Computed values

formula & space group & case & method & remark & result \\
\hline
B2 AlIr & Pm-3m & - & r2SCAN+rVV10 & doubtful & density of states within about 0.4 eV of the Fermi level 0.228 states/eV per atom \\
CuAlSnO4 & Imma & N substituting for O (2-fold site), 4.17% N & PBE & doubtful & density of states within about 0.4 eV of the Fermi level 0.243 states/eV per atom; spin polarisation near the Fermi level -51.95 % \\
PtZr₃S₄Te₄ & Pm & Br_{S} defect (site 1 of 4), 1 in every 8 substituted & rVV10 & - & density of states within about 0.4 eV of the Fermi level 0.273 states/eV per atom \\
NbHfN₂ & P4/mmm & - & PBEsol & doubtful & density of states within about 0.4 eV of the Fermi level 0.419 states/eV per atom \\
Ta₃Se₅S & - & freestanding sheet & PBE & doubtful & density of states within about 0.4 eV of the Fermi level 0.467 states/eV per atom \\
HfPdAl & F-43m & Ag substituting for Pd, 25% Ag & PBEsol & doubtful & density of states within about 0.4 eV of the Fermi level 0.944 states/eV per atom \\
CuPt-ordered In₂AsSb & R3m & Sn_{In} defect (next to 3 As and 1 Sb), 1 in every 14 substituted & PBE & - & density of states within about 0.4 eV of the Fermi level 0.105 states/eV per atom \\
ZrMoS4 & P-6m2 & P substituting for S (next to 3 Zr), under -1.6% of biaxial strain in the (0001) plane, 1 in 16 & LDA & - & density of states within about 0.4 eV of the Fermi level 0.281 states/eV per atom \\
Ni₂KSe₂ & I4/mmm & neutral V_{Ni} defect, 25-site supercell & PBEsol & - & density of states within about 0.4 eV of the Fermi level 1.048 states/eV per atom \\
Ge6SiC3 & Cm & - & LDA & - & density of states within about 0.4 eV of the Fermi level 0.081 states/eV per atom; energy of mixing from Ge3Si2 and Ge3C2 in the Cm structure -10.68 meV/atom \\
Ti₂HfN₃ & I4/mmm & Nb_{Hf} defect, 1 in every 5 substituted & LAK & - & density of states within about 0.4 eV of the Fermi level 0.381 states/eV per atom \\
IrPdSi2 & Pmn21 & - & PBE & - & density of states within about 0.4 eV of the Fermi level 0.188 states/eV per atom \\
Hf3ZrSe2S2Te4 & Cm & - & PBE & - & density of states within about 0.4 eV of the Fermi level 0.214 states/eV per atom \\
WSiC₂ & P6₃mc & neutral V_{Si} defect, 32-site supercell & r2SCAN+rVV10 & - & density of states within about 0.4 eV of the Fermi level 0.349 states/eV per atom \\
cubic Cu₅Lu & - & neutral V_{Lu} defect, 24-site supercell & r2SCAN & - & density of states within about 0.4 eV of the Fermi level 0.435 states/eV per atom \\
Bi₅AlGa₄ & Cm & Si_{Ga} defect (site 1 of 2), 1 in every 12 substituted & r2SCAN & - & density of states within about 0.4 eV of the Fermi level 0.115 states/eV per atom \\
TaNbC2 & Pmma & neutral Nb-on-Ta antisite, 32-atom cell & r2SCAN & - & density of states within about 0.4 eV of the Fermi level 0.370 states/eV per atom \\
ReMgSr₂O₆ & Fm-3m & neutral V_{Mg} defect, 40-site supercell & PW91 & doubtful & density of states within about 0.4 eV of the Fermi level 0.231 states/eV per atom; net spin moment of the cell 0.090 μB; largest spin moment on one atom 0.017 μB \\
Si₃CGe₂ & P3m1 & P_{Ge} defect (site 1 of 2), 1 in every 8 substituted & PBE & - & density of states within about 0.4 eV of the Fermi level 0.179 states/eV per atom \\
TiSi & Cmmm & neutral Nᵢ defect, 32-site supercell & PBEsol & - & density of states within about 0.4 eV of the Fermi level 0.601 states/eV per atom \\
Co₃Ti₃GeSi₂ & P-62m & - & LAK & - & density of states within about 0.4 eV of the Fermi level 0.628 states/eV per atom \\
TiVC2 & P4/mmm & neutral C vacancy (next to 4 Ti and 2 V), 32-atom cell & PBEsol & - & density of states within about 0.4 eV of the Fermi level 0.385 states/eV per atom \\
VTiSi₄ & P2₁/m & - & PBEsol & - & density of states within about 0.4 eV of the Fermi level 0.486 states/eV per atom \\
Ni₄GeSi₃ & Pmm2 & - & r2SCAN & - & density of states within about 0.4 eV of the Fermi level 0.293 states/eV per atom \\
Hf₃S₂Se₂Te₂ & - & As_{Te} defect in a sheet, 1 in every 6 substituted & r2SCAN & - & density of states within about 0.4 eV of the Fermi level 0.100 states/eV per atom \\
Sn₆CuAu₅ & P-3m1 & - & PBE+SOC & - & density of states within about 0.4 eV of the Fermi level 0.341 states/eV per atom \\
NbMoN2 & P-6m2 & neutral Mo-on-Nb antisite, 48-atom cell & r2SCAN+D3(BJ) & - & density of states within about 0.4 eV of the Fermi level 0.547 states/eV per atom \\
Si₃C & P3m1 & neutral V_{Si} defect (site 1 of 9), 36-site supercell & WC & - & density of states within about 0.4 eV of the Fermi level 0.169 states/eV per atom \\
fluorite-type CoSi₂ & - & Pd_{Co} defect, 25% Pd doping & AM05 & - & density of states within about 0.4 eV of the Fermi level 0.306 states/eV per atom \\
Pd₂LaSb₂ & P4/nmm & Pb_{Sb} defect (4-fold site), 25% Pb doping & r2SCAN & - & density of states within about 0.4 eV of the Fermi level 0.429 states/eV per atom \\
Ge3C & P3m1 & neutral Ge-on-C antisite (site 1 of 2), 32-atom cell & GFN1-xTB (tight binding) & - & density of states within about 0.4 eV of the Fermi level 0.174 states/eV per atom \\
Ti₆CN₅ & P2/m & vanadium substituting for Ti (site 1 of 4), 16.7% V doping & PBEsol & - & density of states within about 0.4 eV of the Fermi level 0.413 states/eV per atom \\